{"formula": "Nb12Sn3Bi", "sg": "Fm-3", "case": "spin-orbit: if heavy", "xc": "Eliashberg theory (on r2SCAN's linear response, with PBEsol's spin-orbit correction)", "superconducting temperature by isotropic Eliashberg theory in r2SCAN, with any correction for spin-orbit coupling [K]": 23.0, "superconducting temperature by anisotropic Eliashberg theory in r2SCAN, with any correction for spin-orbit coupling [K]": 23.0, "electron-phonon coupling λ": 1.77, "logarithmic mean energy of the phonons that couple in r2SCAN, with any correction for spin-orbit coupling [meV]": 14.3, "Sommerfeld coefficient γ in r2SCAN, with any correction for spin-orbit coupling [mJ/(mol K²)]": 166.84, "London penetration depth without defects in r2SCAN, with any correction for spin-orbit coupling [nm]": 116}
{"formula": "LiGa2SnSb", "sg": "P-4m2", "xc": "r2SCAN", "formation energy [eV/atom]": -0.24}
{"formula": "NaPb2LaSnSe5", "sg": "R3m", "case": "(11-20) surface", "xc": "r2SCAN", "surface energy [J/m2]": 0.51}
{"formula": "CaScHf4Pt4Cu2Sn5Sb", "sg": "P3m1", "case": "temperature: 300", "xc": "Boltzmann equation in the hybrid HSE06", "mean width of the phonons, as a share of their frequency, in HSE06 at 300 K [%]": 0.6, "share of the lattice thermal conductivity that is tunnelling between modes at 300 K by the Boltzmann equation in HSE06 [%]": 2.11}
{"formula": "Pb2S5", "sg": "C2", "case": "temperature: 300, bands: hse06, carriers: holes, doping: 19", "xc": "strained cells' stresses (r2SCAN+rVV10)", "longitudinal modulus, as AMSET was given it [GPa]": 49}
{"formula": "Ti3SeS5", "sg": "Pmn21", "case": "(011) surface", "xc": "r2SCAN+rVV10", "surface energy [J/m2]": 0.35}
{"formula": "PON", "sg": "I-43m", "xc": "a learned potential, quasi-harmonic to first order, on a structure that the potential relaxed and DFT didn't", "thermal expansion along c at 300 K by a learned potential [10⁻⁶/K]": 5.6}
{"formula": "Zn2BiSb3", "sg": "P41", "case": "temperature: 600, bands: hse06, carriers: electrons, doping: 19", "xc": "AMSET without the carriers' screening of phonons (r2SCAN's bands fitted to HSE06's, with spin-orbit coupling)", "rate at which polar phonons scatter electrons in the pure crystal at 600 K [per ps]": 14.9, "Seebeck coefficient with 10¹⁹ electrons per cm³ at 600 K by AMSET [μV/K]": -456}